First-principles data

Formula  Space group  System  Method  Remark  Result
tetragonal TiBaO3  P4mm  interstitial argon  DD-RSH-CAM  the perfect host is probably unstable at 0 K; this charge state isn't settled  Ar–O nearest-neighbour bond length for charge +3 2.37 Å; Ar–O nearest-neighbour bond length for charge +2 2.32 Å; Ar–O nearest-neighbour bond length for charge 0 2.44 Å
SiH2Cl2(ads) on NiSi2(111) (Si-term., 5.2 CH2CHCH2/nm² preadsorbed)  -  surface cell area 1.15 nm²  RPBE//rev-vdW-DF2  the same calculation in rev-vdW-DF2 missed its lab check on clean surfaces; the surface itself rearranges; the layer has a lower arrangement that the search missed; the search may have missed a lower arrangement of the layer  adsorbate binding energy (negative = attractive) 0.17 eV; shift in adsorption energy vs. the clean surface (positive if weaker) -0.02 eV
HfO2/Si(001)  -  Si dangling bond (backed by three Si) with N in place of the Si (charge 0; 1.0 Å into the Si from the interface; nearest its centre are N at 0.0 Å, Si at 1.8 Å and Si at 1.8 Å) in a stack  PBEsol on HSE06 geometries  atoms' shifts narrowly missed their lab check; one small model of the interface  defect-induced Si 2p core-level binding energy shift (initial-state approximation, single atom at 1.8 Å from the defect centre, lower-valued of 2 groups there) 0.78 eV; initial-state Si 2p BE shift due to the defect for the atom with the higher of 2 distinct values 1.8 Å from its center 0.86 eV; initial-state Si 2p binding energy shift due to the defect, for a single atom 1.9 Å from the defect centre 0.58 eV; initial-state O 1s binding energy shift due to the defect, for a single atom 3.0 Å from the defect centre 0.09 eV; initial-state Si 2p binding energy shift due to the defect, for a single atom 3.1 Å from the defect centre -0.16 eV; initial-state Si 2p binding energy shift due to the defect, for a single atom 3.2 Å from the defect centre -0.12 eV
atomic Cl on the Si-terminated hexagonal MoSi2(10-11) surface  -  chlorine coverage of 1.4 nm⁻², most stable position  rev-vdW-DF2  -  lowest of the three vibrational frequencies of Cl (host atoms fixed) 120 cm⁻¹; middle of the three vibrational frequencies of Cl (host atoms fixed) 172 cm⁻¹; highest of the three Cl normal-mode frequencies in a rigid host 251 cm⁻¹
α-quartz GeO2  P3121  Ag on Ge's site  DD-RSH-CAM  not converged with the cell's size; less sure for a partly filled d or f shell; the host's gap may be too wide  ε(3+/2+) − Ev 3.02 eV; Ec − ε(3+/2+) 5.35 eV
AlP (F-43m) with Si on 3.12% of the P sites (7.6×10²⁰ cm⁻³)  -  periodic array of neutral dopants, at the undoped r2SCAN lattice, site symmetry -43m, no spin-orbit coupling  HSE06 on r²SCAN geometries  not checked against measurements; another form is close in energy, and other methods may prefer it; its carriers are neither clearly free nor bound; the valence band edge is ill-defined  calculated Si p in-gap level position (minority spin, mean) relative to the valence band maximum 0.00 eV; calculated minority-spin Si p in-gap band minimum relative to the VBM 0.00 eV; calculated top of the minority-spin-channel Si p defect band in the gap, referenced to the VBM 0.00 eV; occupation of the in-gap Si p level in the minority-spin channel 100 %; Si site projection of the spin-minority Si p-derived gap state 28 %
ALD surface step RuCl2(CO)3* + H* → RuCl(CO)3* + HCl* on Ru(0001) with 9.8 nm⁻² of preadsorbed H  -  surface cell area 1.02 nm²  rev-vdW-DF2  this method missed its lab check on clean surfaces' barriers; the barrier may be too high, as the path starts above the reactants' lowest state; the barrier may be too low, as DFT didn't follow the whole path; DFT didn't follow the whole path  activation energy relative to the separately adsorbed reactants 1.47 eV
Si(001)-(2×1) with all other surface sites capped by H  -  reaction Si4H10(g) → Si2H5* + Si2H5* (dissociative adsorption) at neighbouring atoms of two dimers in one row (bare Si and bare Si), 2.36 nm² surface cell  r²SCAN+rVV10  -  Si-Si distance at the transition state (a bond that the reaction forms, shorter of two) 2.79 Å; Si-Si distance at the transition state (a bond that the reaction forms, longer of two) 3.19 Å; R(Si-Si) in the transition-state geometry, bond broken 2.36 Å; lower bound on the imaginary frequency of the transition state 92 cm⁻¹
short-circuited Mo(110)/Hf0.5Zr0.5O2(001)/Mo(110) capacitor with a polar Pca2_1 film  -  8 cation planes thick, ordered alloy, bcc Mo strained to fit the film, abrupt single-domain model, polarization counted from cubic fluorite, with V in place of all the outermost cations and 1/2 O added for each outermost cation at its top interface  PBEsol on r²SCAN+rVV10 geometries  not checked against measurements; sensitive to spin; such voltages were far off in lab checks, mostly with the wrong sign  built-in voltage Vbi (top minus bottom electron barrier, D = 0) 0.64 V
Ga-Zn-O in the amorphous phase (Ga:Zn at. ratio 1:2)  -  O atom (bonded to 1 Ga and 2 Zn; 3.10 Å from the defect) at an O vacancy holding two H (charge +2; as one H on metal and a hydroxyl; the missing O was bonded to 1 Ga and 3 Zn; nearest metals Zn at 1.7 Å, Zn at 2.0 Å, Zn at 2.9 Å, Ga at 3.0 Å and Zn at 3.1 Å)  LAK on r²SCAN geometries  such values missed their lab check; a learned potential made the glass; includes a lasting rearrangement of the glass  ¹⁷O NMR quadrupolar coupling parameter C_Q 3.55 MHz
Ga diffusion along the coincidence interface of Rh(111) with Al-terminated α-Al2O3(0001)  -  matched at 3:1 surface cells, rotated by 30°, Al2O3 strained by -2.2% and -2.2%  r²SCAN  this method missed its lab check; an idealized interface; the cell's two interfaces act on each other across the thin layer  energy penalty for substitutional occupancy by Ga relative to its most stable state there 0.00 eV; energy of substitutional Ga paired with an Rh-site vacancy, relative to the lowest-energy Ga state there 0.49 eV
Ge-doped cubic BN (F-43m) with 1.56% of the B sites substituted (1.3×10²¹ cm⁻³)  -  neutral dopants arranged periodically, cell fixed to the undoped r2SCAN cell  r²SCAN  the same calculation in HSE06 missed its lab check  Δm*_opt/m*_opt due to SOC (rigid-band undoped host, same electron count) 0.0 %
amorphous multicomponent oxide with In, Ga and Zn cations in a mole ratio of 1:3:2  -  O atom (bonded to 1 In, 1 Ga and 2 Zn; 2.83 Å from the defect) at an O vacancy (charge 0; the missing O was bonded to 2 Ga and 1 Zn; nearest metals Ga at 1.5 Å, Ga at 1.5 Å, Zn at 2.0 Å, Ga at 2.9 Å and Zn at 3.5 Å)  r²SCAN  not checked against measurements; a learned potential made the glass; with the core hole its sign may differ  O 1s BE shift (initial state only) vs. mean O BE of the defect-free film 0.23 eV; initial-state oxygen 1s core-electron binding energy minus that of the same atom without the defect 0.10 eV
zinc blende AlN with As on 8.33% of the anion sites  -  stress-free, Al48N44As4 cell  GGA-PBEsol  not checked against measurements  ΔE relative to wurtzite 40.8 meV per formula unit
monoclinic ZrO2  -  iridium-for-zirconium substitution, charge 0, spin 1/2, about C1 symmetry, nucleus: Ir with 6 O at 1.94 to 2.12 Å, part of the defect and with the most spin  HSE  transition-metal guests' couplings missed their lab check; the orbital term is left out, and may be large; the isotropic part lacks core polarization; in a test radical the isotropic part was over 25% off the all-electron value  anisotropic ¹⁹³Ir hyperfine constant b (A∥ = a + 2b) -22.0 MHz
In-Zn-O in the amorphous phase (In:Zn at. ratio 2:1)  -  O atom (neighbours In at 2.04 Å (which has 5 O), In at 2.10 Å (5 O), In at 2.10 Å (5 O); 3.03 Å from the defect) at an O vacancy (charge +2; the missing O was bonded to 4 In and 1 Zn; nearest metals Zn at 2.3 Å, In at 2.4 Å, In at 2.4 Å, In at 2.5 Å and In at 2.8 Å), 1 eV broadening, energies calibrated against the measured ZnO peak  LAK with a full core hole on r²SCAN geometries  not checked against measurements; a learned potential made the glass; includes a lasting rearrangement of the glass  X-ray absorption cross-section σ at O K-edge peak 1 of 4 0.93 Mb; maximum cross-section σ_max of O K-edge absorption peak 2 of 4 0.63 Mb; O K-edge XAS peak height (absolute cross section, 3rd of 4 peaks) 0.72 Mb; oxygen K-edge X-ray absorption cross section at peak 4 of 4 0.31 Mb